Simulation summary

Q: What does r2SCAN+rVV10 give for GaNiMo (No. 107) (using the TaNiGa cell parameters)?
A: The DOS within ~0.2 eV of EF is 0.639 states/eV per atom, the mean magnitude of the group velocity on the Fermi surface is 3.720 10⁵ m/s, the Drude plasma energy ħω_p averaged over directions is 4.702 eV, the in-plane Drude plasma frequency is 5.080 eV, the Drude plasma frequency for light polarized along c is 3.836 eV and the product of resistivity and electron mean free path, averaged over directions is 10.30 10⁻¹⁶ Ω m².

Task: estimate the rVV10 result for Co5Fe4 (No. 139) (using the Fe4Pd5 cell parameters).
Answer: DOS within ~0.2 eV of EF 0.951 states/eV per atom, near-EF spin polarization -64.92 % and maximum local spin moment 2.783 Bohr magnetons

Q: What does vdW-DF3-opt2 give for TiNbNi (I4mm)?
A: The DOS within ~0.2 eV of EF is 0.862 states/eV per atom and the mean magnitude of the group velocity on the Fermi surface is 3.232 10⁵ m/s.

Q: What does HISS give for Sr2Zn3Al (P-6m2)?
A: The DOS within ~0.2 eV of EF is 0.499 states/eV per atom.

Task: estimate the r2SCAN meta-GGA result for AgCu (P63/mmc).
Answer: DOS within ~0.2 eV of EF 0.266 states/eV per atom and mean magnitude of the group velocity on the Fermi surface 8.514 10⁵ m/s

Q: What does r2SCAN meta-GGA give for HfFe4Si3 (No. 123) (-3% (001) biaxial strain, out-of-plane dimension fixed) (remark: doubtful: the average over energy may be far from the value at the Fermi level itself, and can even change the other way)?
A: The DOS within ~0.2 eV of EF is 0.245 states/eV per atom.

Task: estimate the WC result for Heusler InPd2Sc.
Answer: DOS within ~0.2 eV of EF 0.500 states/eV per atom and mean magnitude of the group velocity on the Fermi surface 6.357 10⁵ m/s

Task: estimate the mBEEF result for SnSTe (No. 186) (+2% [1-100] uniaxial strain).
Answer: DOS within ~0.2 eV of EF 0.177 states/eV per atom

Q: What does WC give for TaSb2N3 (No. 123)?
A: The DOS within ~0.2 eV of EF is 0.540 states/eV per atom.

Task: estimate the DFT-LDA result for CuAl2-type iron digermanide (-1.6% [001] uniaxial strain).
Answer: DOS within ~0.2 eV of EF 0.526 states/eV per atom, near-EF spin polarization -25.85 %, maximum local spin moment 1.167 Bohr magnetons, elastic strain energy 2.971 meV atom⁻¹ and σ_uniaxial (tensile > 0) -4.599 GPa
Experimentally, unstrained FeGe2 (I4/mcm) has an ordered moment of 1 μB (for Fe, 4.2 K, approximate).

Task: estimate the optB88-vdW result for AlWS4 (No. 65) (+1.8% [100]/[001] shear strain).
Answer: DOS within ~0.2 eV of EF 0.598 states/eV per atom, elastic strain energy 1.200 meV atom⁻¹ and τ_shear 1.101 GPa

Q: What does DFT-LDA give for NbTiC (No. 160)?
A: The DOS within ~0.2 eV of EF is 0.756 states/eV per atom and the mean magnitude of the group velocity on the Fermi surface is 3.231 10⁵ m/s.

Task: estimate the r2SCAN meta-GGA result for Ba2Zn2SiAl (P-6m2).
Answer: DOS within ~0.2 eV of EF 0.523 states/eV per atom, Drude plasma energy ħω_p averaged over directions 3.285 eV, in-plane Drude plasma frequency 4.011 eV, Drude plasma frequency for light polarized along c 0.441 eV, product of resistivity and electron mean free path, averaged over directions 27.44 10⁻¹⁶ Ω m² and ρλ perpendicular to the c-axis 18.63 10⁻¹⁶ Ω m²

Task: estimate the WC result for WMoAl2 (Pmmm).
Answer: DOS within ~0.2 eV of EF 0.644 states/eV per atom

Task: estimate the DFT (PBEsol) result for CuV2C (No. 160).
Answer: DOS within ~0.2 eV of EF 0.903 states/eV per atom, mean magnitude of the group velocity on the Fermi surface 2.372 10⁵ m/s, G_VRH 58.88 GPa, polycrystalline Young's modulus (Hill) 159.8 GPa, elastic stiffness coefficient c11 300.1 GPa and elastic stiffness coefficient c12 141.4 GPa

Q: What does DFT (PBEsol) give for TiRhPtAl (I-4m2) (remark: doubtful: the average over energy may be far from the value at the Fermi level itself, and can even change the other way)?
A: The DOS within ~0.2 eV of EF is 0.476 states/eV per atom.

Q: What does DFT (PBEsol) give for CdPt5P (P4/mmm)?
A: The DOS within ~0.2 eV of EF is 0.439 states/eV per atom.

Q: What does DFT-LDA give for Hf4N (No. 65) (using the Ti4N cell parameters)?
A: The DOS within ~0.2 eV of EF is 0.613 states/eV per atom.

Task: estimate the optB88-vdW result for Pd5Pb (R32).
Answer: DOS within ~0.2 eV of EF 0.764 states/eV per atom

Q: What does r2SCAN+rVV10 give for Al6Ga2Ru (No. 189)?
A: The DOS within ~0.2 eV of EF is 0.244 states/eV per atom.

Task: estimate the rev-vdW-DF2 result for Ga2Mo2C (No. 194).
Answer: DOS within ~0.2 eV of EF 0.420 states/eV per atom

Q: What does r2SCAN+D3(BJ) give for SnTiSe4 (No. 12)?
A: The DOS within ~0.2 eV of EF is 0.275 states/eV per atom, the G_VRH is 16.99 GPa, the polycrystalline Young's modulus (Hill) is 43.59 GPa and the Poisson's ratio (Voigt–Reuss–Hill average) is 0.283.

Q: What does SOGGA give for Ru2SrBGe2 (No. 123)?
A: The DOS within ~0.2 eV of EF is 0.363 states/eV per atom.

Q: What does r2SCAN meta-GGA give for PdTi5 (No. 65)?
A: The DOS within ~0.2 eV of EF is 1.236 states/eV per atom.